First-principles data

We ran LAK on Al3NiY (Pnma) (after r2SCAN structural relaxation, unit cell with b < a < c) and found that its ballistic conductance per unit area across the (111) plane is 0.519 ×10¹⁵ S/m².
When α-MoSi2 is calculated with PBEsol (remark: not checked against measurements), the ballistic conductance per unit area across the (001) plane is 0.144 ×10¹⁵ S/m², the ballistic conductance per unit area across the (100) plane is 0.120 ×10¹⁵ S/m², the ballistic conductance per unit area across the (110) plane is 0.125 ×10¹⁵ S/m², the ballistic conductance per unit area across the (101) plane is 0.144 ×10¹⁵ S/m², the ballistic conductance per unit area across the (111) plane is 0.137 ×10¹⁵ S/m² and the orientation-averaged ballistic conductance per unit area is 0.146 ×10¹⁵ S/m².